Ga-Zn-O in the amorphous phase (Ga:Zn at. ratio 2:1), O atom (bonded to 3 Ga; 3.22 Å from the defect) at interstitial H (charge -1; as a hydroxyl; nearest metals Ga at 2.3 Å, Zn at 2.5 Å, Ga at 2.7 Å, Zn at 2.8 Å and Ga at 2.9 Å) / r2SCAN meta-GGA (remark: not checked against measurements; a learned potential made the glass; metals trap two of the electrons; without the cell's charged background, about 0.2 eV higher per unit of positive charge; with the core hole its sign may differ) / initial-state ΔBE(O 1s) vs. the O mean in the defect-free film: -0.40 eV / O 1s BE shift (initial state only, same atom, defective minus pristine): -0.47 eV
amorphous In-Zn oxide (In:Zn = 1:2), O atom (bonded to 2 In and 2 Zn; 2.52 Å from the defect) at an O vacancy with one H 2.4 Å away (charge -1; as H on metal; the missing O was bonded to 2 In and 2 Zn; the metals nearest to the vacant site are In at 1.8 Å, Zn at 2.2 Å, In at 2.4 Å, Zn at 2.4 Å and Zn at 3.5 Å) / r2SCAN meta-GGA (remark: not checked against measurements; a learned potential made the glass; it may ionize in a larger cell; metals trap two of the electrons, and in HSE06 such forms are almost never as stable as charge +1; without the cell's charged background, about 0.2 eV higher per unit of positive charge; with the core hole its sign may differ) / initial-state ΔBE(O 1s) vs. the O mean in the defect-free film: 0.15 eV / O 1s BE shift (initial state only, same atom, defective minus pristine): 0.26 eV
Ga-Zn-O in the amorphous phase (Ga:Zn at. ratio 1:2), O atom (bonded to 4 Zn; 3.38 Å from the defect) at an O vacancy (charge 0; the missing O was bonded to 4 Zn; nearest metals Zn at 1.5 Å, Zn at 1.6 Å, Zn at 1.9 Å, Zn at 2.2 Å and Zn at 3.1 Å) / r2SCAN meta-GGA (remark: not checked against measurements; a learned potential made the glass; with the core hole its sign may differ) / initial-state ΔBE(O 1s) vs. the O mean in the defect-free film: -0.03 eV / O 1s BE shift (initial state only, same atom, defective minus pristine): 0.09 eV
amorphous mixed oxide of indium, gallium and zinc in the atomic proportions 1:2:1, O atom (bonded to 2 In, 1 Ga and 1 Zn; 2.87 Å from the defect) at interstitial H (charge -1; as H on metal; nearest metals Ga at 1.6 Å, Zn at 2.1 Å, In at 2.8 Å, Zn at 3.0 Å and Zn at 3.2 Å) / r2SCAN meta-GGA (remark: not checked against measurements; a learned potential made the glass; usually not the lowest form at this charge; without the cell's charged background, about 0.2 eV higher per unit of positive charge; with the core hole its sign may differ) / initial-state ΔBE(O 1s) vs. the O mean in the defect-free film: -0.30 eV / O 1s BE shift (initial state only, same atom, defective minus pristine): -0.06 eV
amorphous mixed oxide of indium, gallium and zinc in the atomic proportions 1:3:6, O atom (bonded to 4 Zn; 3.69 Å from the defect) at an O vacancy (charge 0; the missing O was bonded to 1 Ga and 3 Zn; nearest metals Zn at 1.5 Å, Ga at 1.6 Å, Zn at 2.0 Å, Zn at 2.7 Å and Zn at 3.5 Å) / r2SCAN meta-GGA (remark: not checked against measurements; a learned potential made the glass; with the core hole its sign may differ) / initial-state ΔBE(O 1s) vs. the O mean in the defect-free film: 0.03 eV / O 1s BE shift (initial state only, same atom, defective minus pristine): -0.19 eV
In-Ga-O in the amorphous phase (In:Ga at. ratio 2:1), O atom (bonded to 2 In and 2 Ga; 3.75 Å from the defect) at interstitial H (charge +1; as a hydroxyl; nearest metals In at 2.5 Å, In at 2.7 Å, Ga at 2.7 Å, In at 2.7 Å and In at 2.9 Å) / r2SCAN meta-GGA (remark: not checked against measurements; a learned potential made the glass; without the cell's charged background, about 0.2 eV higher per unit of positive charge; with the core hole its sign may differ) / initial-state ΔBE(O 1s) vs. the O mean in the defect-free film: -0.01 eV / O 1s BE shift (initial state only, same atom, defective minus pristine): 0.15 eV
amorphous mixed oxide of indium, gallium and zinc in the atomic proportions 10:1:1, O atom (neighbours In at 2.05 Å (which has 5 O), In at 2.07 Å (6 O), In at 2.13 Å (6 O); 3.35 Å from the defect) at an O vacancy holding one H (charge +1; as H on metal; the missing O was bonded to 2 In and 1 Ga; nearest metals Ga at 2.0 Å, In at 2.3 Å, In at 2.7 Å, Zn at 3.7 Å and Ga at 3.8 Å) / r2SCAN meta-GGA (remark: not checked against measurements; a learned potential made the glass; without the cell's charged background, about 0.2 eV higher per unit of positive charge; with the core hole its sign may differ) / initial-state ΔBE(O 1s) vs. the O mean in the defect-free film: -0.10 eV / O 1s BE shift (initial state only, same atom, defective minus pristine): 0.51 eV
amorphous In-Zn oxide (In:Zn = 5:1), O atom (bonded to 2 In and 1 Zn; 3.44 Å from the defect) at interstitial H (charge -1; as a hydroxyl; nearest metals Zn at 2.2 Å, In at 2.4 Å, In at 2.5 Å, In at 2.7 Å and In at 3.1 Å) / r2SCAN meta-GGA (remark: not checked against measurements; a learned potential made the glass; the structure isn't a minimum in HSE06; it may ionize in a larger cell; metals trap two of the electrons, and in HSE06 such forms are almost never as stable as charge +1; includes a lasting rearrangement of the glass; without the cell's charged background, about 0.2 eV higher per unit of positive charge; with the core hole its sign may differ) / initial-state ΔBE(O 1s) vs. the O mean in the defect-free film: -0.44 eV / O 1s BE shift (initial state only, same atom, defective minus pristine): 0.28 eV
amorphous mixed oxide of indium, gallium and zinc in the atomic proportions 3:1:2, O atom (bonded to 2 In and 2 Zn; 3.81 Å from the defect) (the higher in shift of 2 such) at an O vacancy (charge +2; the missing O was bonded to 1 In, 1 Ga and 1 Zn; nearest metals Zn at 1.8 Å, Ga at 2.0 Å, In at 2.6 Å, In at 3.3 Å and In at 3.4 Å) / r2SCAN meta-GGA (remark: not checked against measurements; a learned potential made the glass; the structure isn't a minimum in HSE06; without the cell's charged background, about 0.2 eV higher per unit of positive charge; with the core hole its sign may differ) / initial-state ΔBE(O 1s) vs. the O mean in the defect-free film: 0.03 eV / O 1s BE shift (initial state only, same atom, defective minus pristine): -0.11 eV
In-Ga-O in the amorphous phase (In:Ga at. ratio 3:1), O atom (neighbours Ga at 1.83 Å (which has 5 O), Ga at 1.99 Å (6 O), In at 2.14 Å (5 O), In at 2.36 Å (5 O); 2.85 Å from the defect) at an O vacancy (charge 0; the missing O was bonded to 4 In; nearest metals In at 1.7 Å, In at 2.3 Å, In at 2.6 Å, In at 2.7 Å and Ga at 2.9 Å) / r2SCAN meta-GGA (remark: not checked against measurements; a learned potential made the glass; it may ionize in a larger cell; with the core hole its sign may differ) / initial-state ΔBE(O 1s) vs. the O mean in the defect-free film: 0.32 eV / O 1s BE shift (initial state only, same atom, defective minus pristine): 0.31 eV
In-Zn-O in the amorphous phase (In:Zn at. ratio 2:1), O atom (bonded to 3 In and 1 Zn; 3.72 Å from the defect) at interstitial H (charge -1; as a hydroxyl; nearest metals In at 2.4 Å, In at 2.5 Å, Zn at 2.6 Å, In at 2.7 Å and In at 2.8 Å) / r2SCAN meta-GGA (remark: not checked against measurements; a learned potential made the glass; it may ionize in a larger cell; metals trap two of the electrons, and in HSE06 such forms are almost never as stable as charge +1; includes a lasting rearrangement of the glass; without the cell's charged background, about 0.2 eV higher per unit of positive charge; with the core hole its sign may differ) / initial-state ΔBE(O 1s) vs. the O mean in the defect-free film: 0.08 eV / O 1s BE shift (initial state only, same atom, defective minus pristine): -0.01 eV
amorphous mixed oxide of indium, gallium and zinc in the atomic proportions 4:1:1, O atom (bonded to 4 In; 2.67 Å from the defect) at an O vacancy holding one H (charge -1; as H on metal; the missing O was bonded to 4 In; nearest metals In at 1.8 Å, In at 2.1 Å, In at 2.5 Å, In at 2.5 Å and Ga at 3.4 Å) / r2SCAN meta-GGA (remark: not checked against measurements; a learned potential made the glass; it may ionize in a larger cell; metals trap two of the electrons, and in HSE06 such forms are almost never as stable as charge +1; without the cell's charged background, about 0.2 eV higher per unit of positive charge; with the core hole its sign may differ) / initial-state ΔBE(O 1s) vs. the O mean in the defect-free film: 0.09 eV / O 1s BE shift (initial state only, same atom, defective minus pristine): 0.14 eV
Ga-Zn-O in the amorphous phase (Ga:Zn at. ratio 1:5), O atom (bonded to 1 Ga and 3 Zn; 3.74 Å from the defect) at interstitial H (charge -1; as a hydroxyl; nearest metals Zn at 2.4 Å, Zn at 2.5 Å, Zn at 2.5 Å, Zn at 2.6 Å and Ga at 2.8 Å) / r2SCAN meta-GGA (remark: not checked against measurements; a learned potential made the glass; metals trap two of the electrons, and in HSE06 such forms are almost never as stable as charge +1; includes a lasting rearrangement of the glass; without the cell's charged background, about 0.2 eV higher per unit of positive charge; with the core hole its sign may differ) / initial-state ΔBE(O 1s) vs. the O mean in the defect-free film: 0.35 eV / O 1s BE shift (initial state only, same atom, defective minus pristine): 0.01 eV
amorphous mixed oxide of indium, gallium and zinc in the atomic proportions 1:1:4, O atom (bonded to 2 In and 2 Zn; 2.52 Å from the defect) at interstitial H (charge -1; as H on metal; nearest metals Zn at 1.9 Å, In at 1.9 Å, Zn at 2.2 Å, Zn at 2.5 Å and Zn at 3.2 Å) / r2SCAN meta-GGA (remark: not checked against measurements; a learned potential made the glass; usually not the lowest form at this charge; includes a lasting rearrangement of the glass; without the cell's charged background, about 0.2 eV higher per unit of positive charge; with the core hole its sign may differ) / initial-state ΔBE(O 1s) vs. the O mean in the defect-free film: 0.14 eV / O 1s BE shift (initial state only, same atom, defective minus pristine): -0.30 eV
In-Ga-O in the amorphous phase (In:Ga at. ratio 1:5), O atom (bonded to 1 In and 2 Ga; 3.18 Å from the defect) at an O vacancy (charge +2; the missing O was bonded to 2 In and 2 Ga; nearest metals Ga at 1.7 Å, Ga at 2.2 Å, In at 2.5 Å, In at 2.9 Å and Ga at 3.1 Å) / r2SCAN meta-GGA (remark: not checked against measurements; a learned potential made the glass; includes a lasting rearrangement of the glass; without the cell's charged background, about 0.2 eV higher per unit of positive charge; with the core hole its sign may differ) / initial-state ΔBE(O 1s) vs. the O mean in the defect-free film: -0.03 eV / O 1s BE shift (initial state only, same atom, defective minus pristine): 0.07 eV
amorphous InGaZnO4 (cooled at 3 K/ps), O atom (bonded to 2 In, 1 Ga and 1 Zn; 3.96 Å from the defect) at interstitial H (charge -1; as a hydroxyl; nearest metals Zn at 2.5 Å, In at 2.6 Å, In at 2.7 Å, In at 2.7 Å and In at 2.7 Å) / r2SCAN meta-GGA (remark: not checked against measurements; a learned potential made the glass; metals trap two of the electrons, and in HSE06 such forms are almost never as stable as charge +1; includes a lasting rearrangement of the glass; without the cell's charged background, about 0.2 eV higher per unit of positive charge; with the core hole its sign may differ) / initial-state ΔBE(O 1s) vs. the O mean in the defect-free film: -0.09 eV / O 1s BE shift (initial state only, same atom, defective minus pristine): -0.15 eV
amorphous mixed oxide of indium, gallium and zinc in the atomic proportions 2:1:3, O atom (bonded to 2 In and 1 Zn; to 3 In and 1 Zn without the defect; 1.62 Å from the defect) at interstitial H (charge -1; as a hydroxyl; nearest metals Zn at 2.6 Å, Zn at 2.6 Å, In at 2.6 Å, In at 2.8 Å and In at 2.8 Å) / r2SCAN meta-GGA (remark: not checked against measurements; a learned potential made the glass; it may ionize in a larger cell; metals trap two of the electrons, and in HSE06 such forms are almost never as stable as charge +1; includes a lasting rearrangement of the glass; without the cell's charged background, about 0.2 eV higher per unit of positive charge; with the core hole its sign may differ) / initial-state ΔBE(O 1s) vs. the O mean in the defect-free film: -0.17 eV / O 1s BE shift (initial state only, same atom, defective minus pristine): 0.14 eV
amorphous mixed oxide of indium, gallium and zinc in the atomic proportions 1:3:2, O atom (bonded to 1 In, 1 Ga and 1 Zn; 3.04 Å from the defect) at an O vacancy (charge +2; the missing O was bonded to 2 In, 1 Ga and 1 Zn; nearest metals Zn at 2.2 Å, In at 2.3 Å, In at 2.3 Å, Ga at 2.9 Å and Ga at 3.2 Å) / r2SCAN meta-GGA (remark: not checked against measurements; a learned potential made the glass; without the cell's charged background, about 0.2 eV higher per unit of positive charge; with the core hole its sign may differ) / initial-state ΔBE(O 1s) vs. the O mean in the defect-free film: 0.05 eV / O 1s BE shift (initial state only, same atom, defective minus pristine): 0.39 eV
amorphous mixed oxide of indium, gallium and zinc in the atomic proportions 1:4:1, O atom (bonded to 1 In and 2 Ga; 2.91 Å from the defect) at interstitial H (charge +1; as a hydroxyl; nearest metals Ga at 2.3 Å, Ga at 2.4 Å, Ga at 2.7 Å, Ga at 3.0 Å and Ga at 3.0 Å) / r2SCAN meta-GGA (remark: not checked against measurements; a learned potential made the glass; without the cell's charged background, about 0.2 eV higher per unit of positive charge; with the core hole its sign may differ) / initial-state ΔBE(O 1s) vs. the O mean in the defect-free film: 0.00 eV / O 1s BE shift (initial state only, same atom, defective minus pristine): 0.04 eV
In-Zn-O in the amorphous phase (In:Zn at. ratio 1:1), O atom (bonded to 4 Zn; 3.52 Å from the defect) at an O vacancy (charge +2; the missing O was bonded to 1 In and 3 Zn; nearest metals In at 1.9 Å, Zn at 2.2 Å, Zn at 2.6 Å, Zn at 3.0 Å and Zn at 3.3 Å) / r2SCAN meta-GGA (remark: not checked against measurements; a learned potential made the glass; includes a lasting rearrangement of the glass; without the cell's charged background, about 0.2 eV higher per unit of positive charge; with the core hole its sign may differ) / initial-state ΔBE(O 1s) vs. the O mean in the defect-free film: 0.09 eV / O 1s BE shift (initial state only, same atom, defective minus pristine): 0.16 eV
amorphous In-Ga oxide (In:Ga = 1:1), O atom (bonded to 1 In and 2 Ga; 3.27 Å from the defect) at an O vacancy holding one H (charge +1; as H on metal; the missing O was bonded to 3 Ga; nearest metals Ga at 1.7 Å, Ga at 2.0 Å, Ga at 2.3 Å, Ga at 3.3 Å and In at 3.5 Å) / r2SCAN meta-GGA (remark: not checked against measurements; a learned potential made the glass; without the cell's charged background, about 0.2 eV higher per unit of positive charge; with the core hole its sign may differ) / initial-state ΔBE(O 1s) vs. the O mean in the defect-free film: 0.18 eV / O 1s BE shift (initial state only, same atom, defective minus pristine): 0.08 eV
Ga-Zn-O in the amorphous phase (Ga:Zn at. ratio 5:1), O atom (bonded to 3 Ga and 1 Zn; 3.75 Å from the defect) at an O vacancy (charge 0; the missing O was bonded to 3 Ga; nearest metals Ga at 1.5 Å, Ga at 1.5 Å, Ga at 2.4 Å, Ga at 2.9 Å and Ga at 3.3 Å) / r2SCAN meta-GGA (remark: not checked against measurements; a learned potential made the glass; with the core hole its sign may differ) / initial-state ΔBE(O 1s) vs. the O mean in the defect-free film: 0.17 eV / O 1s BE shift (initial state only, same atom, defective minus pristine): 0.00 eV
Ga-Zn-O in the amorphous phase (Ga:Zn at. ratio 1:1), O atom (bonded to 2 Ga and 1 Zn; 2.97 Å from the defect) at an O vacancy (charge +2; the missing O was bonded to 1 Ga and 2 Zn; nearest metals Ga at 2.3 Å, Zn at 2.4 Å, Zn at 2.9 Å, Ga at 2.9 Å and Ga at 3.1 Å) / r2SCAN meta-GGA (remark: not checked against measurements; a learned potential made the glass; without the cell's charged background, about 0.2 eV higher per unit of positive charge; with the core hole its sign may differ) / initial-state ΔBE(O 1s) vs. the O mean in the defect-free film: 0.50 eV / O 1s BE shift (initial state only, same atom, defective minus pristine): 0.31 eV
amorphous mixed oxide of indium, gallium and zinc in the atomic proportions 2:1:2, O atom (bonded to 1 Ga and 3 Zn; 3.34 Å from the defect) at an O vacancy (charge +2; the missing O was bonded to 2 In and 1 Zn; nearest metals In at 1.7 Å, In at 2.4 Å, Zn at 2.8 Å, Ga at 3.1 Å and Zn at 3.5 Å) / r2SCAN meta-GGA (remark: not checked against measurements; a learned potential made the glass; without the cell's charged background, about 0.2 eV higher per unit of positive charge; with the core hole its sign may differ) / initial-state ΔBE(O 1s) vs. the O mean in the defect-free film: 0.61 eV / O 1s BE shift (initial state only, same atom, defective minus pristine): 0.55 eV
In-Ga-O in the amorphous phase (In:Ga at. ratio 1:2), O atom (bonded to 1 In and 2 Ga; 3.87 Å from the defect) at interstitial H (charge -1; as a hydroxyl; nearest metals Ga at 2.3 Å, Ga at 2.4 Å, Ga at 2.6 Å, Ga at 3.0 Å and In at 3.3 Å) / r2SCAN meta-GGA (remark: not checked against measurements; a learned potential made the glass; metals trap two of the electrons, and in HSE06 such forms are almost never as stable as charge +1; without the cell's charged background, about 0.2 eV higher per unit of positive charge; with the core hole its sign may differ) / initial-state ΔBE(O 1s) vs. the O mean in the defect-free film: 0.20 eV / O 1s BE shift (initial state only, same atom, defective minus pristine): 0.03 eV
amorphous In-Ga-Zn oxide (In:Ga:Zn = 2:3:1), O atom (bonded to 1 In, 2 Ga and 1 Zn; 2.86 Å from the defect) at interstitial H (charge -1; as a hydroxyl; nearest metals Ga at 2.3 Å, In at 2.8 Å, In at 2.8 Å, In at 2.9 Å and Ga at 2.9 Å) / r2SCAN meta-GGA (remark: not checked against measurements; a learned potential made the glass; metals trap two of the electrons, and in HSE06 such forms are almost never as stable as charge +1; includes a lasting rearrangement of the glass; without the cell's charged background, about 0.2 eV higher per unit of positive charge; with the core hole its sign may differ) / initial-state ΔBE(O 1s) vs. the O mean in the defect-free film: 0.82 eV / O 1s BE shift (initial state only, same atom, defective minus pristine): -0.22 eV
amorphous mixed oxide of indium, gallium and zinc in the atomic proportions 4:2:3, O atom (bonded to 3 In; 3.15 Å from the defect) at an O vacancy (charge 0; the missing O was bonded to 2 In and 1 Zn; nearest metals In at 1.8 Å, Zn at 2.0 Å, In at 2.1 Å, In at 3.5 Å and Ga at 3.5 Å) / r2SCAN meta-GGA (remark: not checked against measurements; a learned potential made the glass; with the core hole its sign may differ) / initial-state ΔBE(O 1s) vs. the O mean in the defect-free film: 0.17 eV / O 1s BE shift (initial state only, same atom, defective minus pristine): 0.02 eV
amorphous In-Zn oxide (In:Zn = 1:3), O atom (neighbours Zn at 1.92 Å (which has 4 O), Zn at 1.93 Å (4 O), In at 2.06 Å (5 O), Zn at 2.32 Å (4 O); 3.52 Å from the defect) at an O vacancy (charge +2; the missing O was bonded to 2 In and 1 Zn; nearest metals In at 2.4 Å, In at 2.4 Å, Zn at 2.7 Å, Zn at 3.0 Å and Zn at 3.4 Å) / r2SCAN meta-GGA (remark: not checked against measurements; a learned potential made the glass; without the cell's charged background, about 0.2 eV higher per unit of positive charge; with the core hole its sign may differ) / initial-state ΔBE(O 1s) vs. the O mean in the defect-free film: -0.06 eV / O 1s BE shift (initial state only, same atom, defective minus pristine): -0.33 eV
amorphous mixed oxide of indium, gallium and zinc in the atomic proportions 5:1:3, O atom (bonded to 1 In and 2 Zn; 3.85 Å from the defect) at an O vacancy holding two H (charge +2; as one H on metal and a hydroxyl; the missing O was bonded to 2 In, 1 Ga and 1 Zn; nearest metals In at 2.2 Å, Zn at 2.2 Å, In at 2.3 Å, Ga at 2.3 Å and In at 3.4 Å) / r2SCAN meta-GGA (remark: not checked against measurements; a learned potential made the glass; without the cell's charged background, about 0.2 eV higher per unit of positive charge; with the core hole its sign may differ) / initial-state ΔBE(O 1s) vs. the O mean in the defect-free film: -0.76 eV / O 1s BE shift (initial state only, same atom, defective minus pristine): -0.03 eV
amorphous In-Zn oxide (In:Zn = 1:5), O atom (bonded to 1 In and 3 Zn; 3.41 Å from the defect) at interstitial H (charge +1; as a hydroxyl; nearest metals Zn at 2.4 Å, Zn at 2.6 Å, Zn at 2.6 Å, Zn at 2.8 Å and Zn at 2.9 Å) / r2SCAN meta-GGA (remark: not checked against measurements; a learned potential made the glass; includes a lasting rearrangement of the glass; without the cell's charged background, about 0.2 eV higher per unit of positive charge; with the core hole its sign may differ) / initial-state ΔBE(O 1s) vs. the O mean in the defect-free film: 0.31 eV / O 1s BE shift (initial state only, same atom, defective minus pristine): -0.13 eV
amorphous Ga2O3, O atom (bonded to 3 Ga; 3.16 Å from the defect) at interstitial H (charge -1; as H on metal; nearest metals Ga at 1.6 Å, Ga at 1.8 Å, Ga at 2.8 Å, Ga at 2.8 Å and Ga at 3.0 Å) / r2SCAN meta-GGA (remark: not checked against measurements; a learned potential made the glass; usually not the lowest form at this charge; includes a lasting rearrangement of the glass; without the cell's charged background, about 0.2 eV higher per unit of positive charge; with the core hole its sign may differ) / initial-state ΔBE(O 1s) vs. the O mean in the defect-free film: -0.46 eV / O 1s BE shift (initial state only, same atom, defective minus pristine): 0.16 eV
amorphous mixed oxide of indium, gallium and zinc in the atomic proportions 2:1:1, O atom (bonded to 1 In, 1 Ga and 1 Zn; 2.49 Å from the defect) at interstitial H (charge -1; as a hydroxyl; nearest metals Ga at 2.4 Å, In at 2.5 Å, Ga at 2.7 Å, Zn at 2.7 Å and In at 2.7 Å) / r2SCAN meta-GGA (remark: not checked against measurements; a learned potential made the glass; metals trap two of the electrons, and in HSE06 such forms are almost never as stable as charge +1; includes a lasting rearrangement of the glass; without the cell's charged background, about 0.2 eV higher per unit of positive charge; with the core hole its sign may differ) / initial-state ΔBE(O 1s) vs. the O mean in the defect-free film: -0.15 eV / O 1s BE shift (initial state only, same atom, defective minus pristine): -0.10 eV